DFT results

According to rev-vdW-DF2, CH3N(CH)CH(a) → CH3NCH(a) + CH(a) on the platinum (111) surface has a N–C distance in the transition state, breaking bond of 2.13 Å, a magnitude of the TS imaginary frequency with the slab atoms held fixed of 446 cm⁻¹, a net Bader charge of the adsorbate at the transition state of -0.01 e and a zero-point energy correction to the forward activation energy of -0.13 eV.